amorphous InGaZnO_x (In/Ga/Zn molar ratio 1/2/1), O atom (bonded to 2 Ga and 1 Zn; 3.06 Å from the defect) at an O vacancy (charge 0; the missing O was bonded to 2 Ga and 1 Zn; nearest metals Zn at 1.6 Å, Ga at 1.7 Å, Ga at 2.3 Å, Ga at 2.8 Å and Zn at 3.7 Å) by HSE06 on r2SCAN geometries (remark: such values missed their lab check; a learned potential made the glass) => ¹⁷O quadrupolar coupling constant C_Q 5.82 MHz
amorphous InGaO_x (In/Ga = 1/5), Ga atom (neighbours O at 1.84, 1.85, 1.87 and 1.89 Å; nearest metal Ga at 3.17 Å; 3.3 Å from the defect) at interstitial H (charge +1; as a hydroxyl; nearest metals Ga at 2.4 Å, Ga at 2.5 Å, Ga at 2.6 Å, Ga at 2.8 Å and Ga at 3.1 Å) by r2SCAN ΔSCF (remark: not checked against measurements; a learned potential made the glass; includes a lasting rearrangement of the glass; without the cell's charged background, about 0.2 eV higher per unit of positive charge) => Ga 2p core-level binding energy shift relative to the Ga average in the defect-free film 0.05 eV
oxidative attack of H2O2 together with HCl on the Si–Si bond of the silicon model cluster Si(SiH3)2F-SiH3 in water, microsolvated by 3 additional waters, 1 M etchant with its components preassociated, oxidation in a single step by LC-ωPBE-D3(BJ)/SMD//B3LYP-D4 (remark: this method missed its lab check; the change with temperature is unreliable) => log10 of the reaction rate per bond in 1/s from the Eyring equation at 80 °C with the preassociated etchant complex at 1 M -6.7
w-AlN, substitutional Mo on the Al site, charge -1, spin 2, about C1 symmetry, nucleus: Mo with 4 N at 2.11 to 2.18 Å, part of the defect and with the most spin by r2SCAN on HSE06 geometries (remark: not checked against measurements) => C_Q(⁹⁵Mo) -11.3 MHz
diamond cubic Si, Te at a substitutional site complexed with Te at a substitutional site, spin-polarized, total moment 1 μB at charge state +1 and 0 μB at charge state 0 by DFT (r2SCAN) (remark: depends on the cell's size; such barriers missed their lab check, and real ones can be far lower) => classical barrier for electron capture at charge state +1 (configuration-coordinate diagram) 0.08 eV, activation barrier for capture of an electron at charge +1, Marcus model 0.06 eV
bixbyite-type In2O3(111), hydroxylated, with a bridging OH density of 3.4 nm⁻², reaction O-H* + SiH2Cl2 → O-SiH2Cl* + HCl (first ligand exchange), simulation cell of area 1.78 nm² by rev-vdW-DF2//r2SCAN+rVV10 (remark: r2SCAN+rVV10 missed its lab check on barriers; a higher saddle may lie on the way; other bonds change too; the saddle covers only part of the step) => overall barrier height including desorption, max(E_j − E_i) over all states i and later states j 0.94 eV
the aqueous cleavage of the Si-Si bond of SiF3-Si(GeH3)3 (a cluster model of SiGe) by water, 3 further explicit waters, in pure water, an alternative to the lowest path found, associative path by ωB97M-V/C-PCM//B3LYP-D4 (remark: this method missed its lab check) => Gibbs free energy of activation ΔG‡ at 25 °C for the greatest climb from the reactants or any previously reached minimum 90.4 kJ mol⁻¹
reaction NiCp2(g) + 5 N2H4(g) → Ni(s) + 10 HCN(g) + 10 H2(g) by rev-vdW-DF2 (remark: this method missed its lab check, putting depositions too far uphill) => reaction energy (electronic) 9.71 eV, ΔG at 200 °C with each gas at 1 bar -2.52 eV, ΔG at 300 °C with each gas at 1 bar -4.49 eV, ΔG at 400 °C with each gas at 1 bar -6.48 eV